First-principles data

Within r²SCAN, In14 Mg1 Sn1 (space group Amm2) is found to have a total DOS at the Fermi energy calculated with SOC of 0.41 per eV per atom. Ga3 Mg1 Rh4 (space group Pmmm) was studied in r²SCAN, where its ε$_2$^inter(3 eV) equals 13 and its ε$_2$^inter(5 eV) equals 4.8. SrHg4F10 (space group I4/m) was studied in r2SCAN shifted to the HSE06 gap, where its absorption threshold for vertical transitions at α = 1 μm⁻¹ equals 4.17 eV, its theoretical energy difference ΔE (absorption onset minus band gap) equals 0.68 eV, its absorption threshold for vertical transitions at α = 10 μm⁻¹ equals 4.95 eV, its α$_{direct}$ at λ = 589 nm equals 0.00 per μm and its ideal PCE at 0.5 μm absorber thickness (direct transitions only) equals 0.2 %. Within r²SCAN, La2 Lu1 O6 Rh1 (space group P2$_1$/c) is found to have an energy offset between the first and second valence bands of 0.00 eV. Within r²SCAN, Cu10Te4S13 (space group Cm) is found to have a B$_0$ of 44 GPa. Within r²SCAN, Ge2 Pd2 Sm1 (space group I4/mmm) is found to have a shortest Ge–Ge bond length of 2.45 Å, a first-neighbor distance r(Pd–Ge) of 2.51 Å and a first-neighbor distance r(Sm–Ge) of 3.26 Å. Bi2 Sc6 W1 (space group P-62m) was studied in r²SCAN, where its real permittivity ε′ at 633 nm equals -2.5 and its optical dielectric constant (imaginary part, 633 nm) equals 21. Ca2 Ge3 Ni4 (space group Cmce) was studied in r²SCAN, where its free-carrier plasma energy without interband screening equals 3.58 eV, its minimum principal-axis bare plasma energy ħω_p,min equals 3.33 eV, its lowest-energy plasmon equals 15.64 eV, its localised surface plasmon Q factor (−ε$_1$/ε$_2$) for 633 nm light equals 0.43, its solar absorptance of an opaque sample equals 39 % and its luminous transmittance of a 10 nm thick film equals 36 %. Co9 Li3 O16 (space group P1) was studied in r2SCAN+U, where its V/N equals 9.2 Å3/atom. Within r2SCAN+U, ordered Ba$_{0.5}$Sr$_{3.5}$MnTi$_3$O$_{12}$ (space group Amm2) is found to have a conduction-band effective mass of 0.58 m_e. Within r²SCAN, C2 Ga1 Ta1 Ti2 (space group P6$_3$/mmc) is found to have a plasma energy of 3.21 eV, an RMS Fermi velocity of 3.74 ×10⁵ m/s, a ρλ of 19.7 ×10⁻¹⁶ Ω m², a lowest plasma frequency ω$_p$ of 3.19 eV, an ω$_p$,max of 3.22 eV and a ρ × λ (best axis) of 19.4 ×10⁻¹⁶ Ω m². The 119Sn Mössbauer spectrum of Y4IrSn3 (space group Pmm2) was studied in r²SCAN, where its average isomer shift relative to CaSnO$_3$ or SnO$_2$ equals 1.86 mm/s.